{"compound": "H interstitial in amorphous In-Zn-O (In:Zn = 1:3)", "system": "sample-averaged", "method": "HISS + transition-state theory with r2SCAN prefactors", "remark": "a learned potential made the glass; the activation energy is too high, to judge by measurements", "log10 of the defect's diffusivity in cm²/s (charge +1, at 100 °C)": -18.9}
{"compound": "interstitial H in amorphous Sn-Zn oxide (Sn:Zn = 1:2)", "system": "mean over samples", "method": "HSE06 (relaxed in HSE06) + transition-state theory with r2SCAN prefactors", "remark": "a learned potential made the glass; the activation energy is too high, to judge by measurements on In-Ga-Zn oxides", "log10 of the defect's diffusivity in cm²/s (charge +1, at 100 °C)": -16.6, "log10 of the defect's diffusivity in cm²/s (charge +1, at 200 °C)": -13.4, "log10 of the defect's diffusivity in cm²/s (charge +1, at 300 °C)": -11.3, "log10 of the defect's diffusivity in cm²/s (charge +1, at 400 °C)": -9.9}
{"compound": "interstitial H in amorphous InGaZnO4 of low density (5.24 g/cm³)", "system": "168-atom sample no. 2", "method": "HSE06 + transition-state theory with r2SCAN prefactors", "remark": "a learned potential made the glass; the activation energy is too high, to judge by measurements", "log10 of the defect's diffusivity in cm²/s (at 100 °C, Fermi level at the conduction band minimum, with trapping at charge -1)": -14.7, "log10 of the defect's diffusivity in cm²/s (at 200 °C, Fermi level at the conduction band minimum, with trapping at charge -1)": -12.1, "log10 of the defect's diffusivity in cm²/s (at 300 °C, Fermi level at the conduction band minimum, with trapping at charge -1)": -10.5, "log10 of the defect's diffusivity in cm²/s (at 400 °C, Fermi level at the conduction band minimum, with trapping at charge -1)": -9.3}
{"compound": "H interstitial in amorphous Ga-Zn-O (Ga:Zn = 2:1)", "system": "sample-averaged", "method": "DD-PBE0 + transition-state theory with r2SCAN prefactors", "remark": "a learned potential made the glass; the activation energy is too high, to judge by measurements", "log10 of the defect's diffusivity in cm²/s (at 100 °C, Fermi level at the conduction band minimum, with trapping at charge -1)": -30.3}
{"compound": "H interstitial in amorphous In-Ga-O (In:Ga = 1:2)", "system": "independent structural model 7 with 180 atoms", "method": "HISS + transition-state theory with r2SCAN prefactors", "remark": "a learned potential made the glass; the activation energy is too high, to judge by measurements", "log10 of the defect's diffusivity in cm²/s (charge +1, at 300 °C)": -14.0, "log10 of the defect's diffusivity in cm²/s (charge +1, at 400 °C)": -12.2}
{"compound": "H interstitial in amorphous In-Ti-O (In:Ti = 5:1)", "system": "independent structural model 5 with 155 atoms", "method": "DD-PBE0 + transition-state theory with r2SCAN prefactors", "remark": "a learned potential made the glass; the activation energy is too high, to judge by measurements on In-Ga-Zn oxides", "log10 of the defect's diffusivity in cm²/s (charge +1, at 100 °C)": -18.1, "log10 of the defect's diffusivity in cm²/s (charge +1, at 200 °C)": -14.5, "log10 of the defect's diffusivity in cm²/s (charge +1, at 300 °C)": -12.1, "log10 of the defect's diffusivity in cm²/s (charge +1, at 400 °C)": -10.4}